First-principles data

Neutral interstitial Ga (Gaᵢ) in InGaNAs [Pmm2] (32-atom cell) was studied in r2SCAN meta-GGA, where its largest shift of a host atom equals 1.597 Å.
Within r2SCAN meta-GGA, neutral interstitial O (Oᵢ) in La₂CdZnAs₂O₂ [P4̄m2] (32-atom cell) is found to have a largest shift of a host atom of 0.540 Å.
A neutral O interstitial in TiFe2Al [P4/mmm] (32-atom cell) was studied in r2SCAN meta-GGA, where its largest shift of a host atom equals 0.358 Å.
Neutral interstitial Cd (Cdᵢ) in BaCdOSe [P6₃mc] (32-atom cell) was studied in HSE06 hybrid DFT, where its largest shift of a host atom equals 0.244 Å.
A neutral H interstitial defect (Hᵢ) in Y₂CrPt₃Si₄ [P4̄m2] (30-atom cell) was studied in r2SCAN meta-GGA, where its largest shift of a host atom equals 0.056 Å.
A neutral Hf vacancy (V_Hf) (17-fold site) in Hf₅Ge₃N [P6₃/mcm] (36-atom cell) was studied in r2SCAN meta-GGA, where its largest shift of a host atom equals 0.135 Å.
Within r2SCAN meta-GGA, neutral interstitial Mg (Mgᵢ) in MgSc₂RuC [P4/mmm] (30-atom cell) is found to have a largest shift of a host atom of 0.511 Å.
A neutral Tl interstitial in CsTlBr2 [R-3m] (28-atom cell) was studied in r2SCAN meta-GGA, where its largest shift of a host atom equals 1.561 Å.
A neutral Pt interstitial in Sr2Pt4Ga3As [C222] (30-atom cell) was studied in r2SCAN meta-GGA, where its largest shift of a host atom equals 0.478 Å.
A neutral H interstitial defect (Hᵢ) in MgIr₃ [I4/mmm] (32-atom cell) was studied in r2SCAN meta-GGA, where its largest shift of a host atom equals 0.065 Å.
Within r2SCAN meta-GGA, a neutral Li interstitial in CsICl6 [R-3m] (32-atom cell) (remark: doubtful: the cell's symmetry or starting geometry may have kept it from a lower structure) is found to have a largest shift of a host atom of 0.236 Å.
Within r2SCAN meta-GGA, a neutral F interstitial defect (Fᵢ) in In₄As₃Sb [Pmm2] (32-atom cell) is found to have a largest shift of a host atom of 0.242 Å.
Within r2SCAN meta-GGA, a neutral Cu interstitial defect (Cuᵢ) in magnesium indium selenide [P4̄2m] (28-atom cell) is found to have a largest shift of a host atom of 0.068 Å.
A neutral Cu interstitial defect (Cuᵢ) in americium(III) oxybromide [P4/nmm] (24-atom cell) was studied in DFT (PBEsol), where its largest shift of a host atom equals 0.106 Å.
Within r2SCAN meta-GGA, a neutral H interstitial in Ti5Ir3 [P63/mcm] (32-atom cell) is found to have a largest shift of a host atom of 0.028 Å.
Within r2SCAN meta-GGA, a neutral C interstitial defect (Cᵢ) in Y₃Au₂Ag₃ [P31m] (24-atom cell) is found to have a largest shift of a host atom of 0.592 Å.
Within r2SCAN meta-GGA, neutral As on the Ga site (As_Ga) (site 1 of 4) in Ga₉NAs₈ [P31m] (36-atom cell) is found to have a largest shift of a host atom of 0.560 Å.
Within r2SCAN meta-GGA, a neutral O vacancy (V_O) (site 1 of 4) in LuScTa₂O₈ [C2] (24-atom cell) is found to have a largest shift of a host atom of 0.143 Å.
A neutral C interstitial defect (Cᵢ) in Ti₄SnTe₈ [R3̄m] (26-atom cell) was studied in r2SCAN meta-GGA, where its largest shift of a host atom equals 1.129 Å.
Within r2SCAN meta-GGA, neutral interstitial As (Asᵢ) in Y₅Ni₂As [Fmmm] (32-atom cell) is found to have a largest shift of a host atom of 3.860 Å.
Within r2SCAN meta-GGA, a neutral H interstitial defect (Hᵢ) in TaNb₂Mo₅ [I4/mmm] (32-atom cell) is found to have a largest shift of a host atom of 0.068 Å.
Within r2SCAN meta-GGA, a neutral Li interstitial defect (Liᵢ) in Zn₅Se₂Te₃ [Imm2] (30-atom cell) is found to have a largest shift of a host atom of 0.131 Å.
A neutral B interstitial defect (Bᵢ) in Sc₄BiTe₂Se [P2/m] (32-atom cell) was studied in r2SCAN meta-GGA, where its largest shift of a host atom equals 0.510 Å.
A neutral Sb interstitial in K2Pb2AsSb [P3m1] (24-atom cell) was studied in r2SCAN meta-GGA, where its largest shift of a host atom equals 1.700 Å.
Within r2SCAN meta-GGA, neutral interstitial Sn (Snᵢ) in AuSn₅Sb₄ [I4/mmm] (30-atom cell) (remark: doubtful: a reported test of magnetic order or of stability may not show what is said of it) is found to have a largest shift of a host atom of 2.612 Å.
Within r2SCAN meta-GGA, a neutral H interstitial defect (Hᵢ) in InGa₂Al₅N₈ [C222] (32-atom cell) is found to have a largest shift of a host atom of 0.246 Å.
Neutral In on the Ga site (In_Ga) in CaIn₂Ga₂ [I4/mmm] (25-atom cell) was studied in r2SCAN meta-GGA, where its largest shift of a host atom equals 0.146 Å.
Neutral interstitial Y (Yᵢ) in RbYTl₂Cl₆ [R3] (30-atom cell) was studied in DFT (PBEsol), where its largest shift of a host atom equals 2.273 Å.
A neutral H interstitial defect (Hᵢ) in caesium nickel bromide [P6₃/mmc] (30-atom cell) was studied in r2SCAN meta-GGA, where its largest shift of a host atom equals 0.467 Å.
Within r2SCAN meta-GGA, neutral interstitial Rb (Rbᵢ) in Rb₂LiTiCl₆ [P3̄m1] (30-atom cell) is found to have a largest shift of a host atom of 0.897 Å.
A neutral Hf interstitial in Hf3Si2 [P4/mbm] (30-atom cell) was studied in r2SCAN meta-GGA, where its largest shift of a host atom equals 1.182 Å.
Within r2SCAN meta-GGA, neutral interstitial La (Laᵢ) in LaAg₆Al₆ [C2/m] (26-atom cell) is found to have a largest shift of a host atom of 1.006 Å.